[r²SCAN+rVV10] α-cristobalite SiO₂(101) with a single-silanol density of 4.9 nm⁻², band of the symmetric Ge-O stretch of OH bonded to Ge (one mode per cell) at the reacting site before the step Ge-O-H* + HfCl4 → Ge-O-HfCl3* + HCl (earlier: GeCl4 binds at O-H and loses Cl as HCl, then H2O replaces the grafted group's Cl with OH, releasing HCl (three times)), 1.6 nm² supercell: average bond length for the stretching mode = 1.766 Å, Cartesian force constant of the bonded pair projected onto the bond axis = 21.7 eV/Å²